Calculated properties

Zr<sub>4</sub>AlC<sub>3</sub> [P6<sub>3</sub>/mmc]
functional: PBE
formation energy: -0.83 eV per atom

InAlO<sub>3</sub> [R32]
functional: PBE
formation energy: -2.17 eV per atom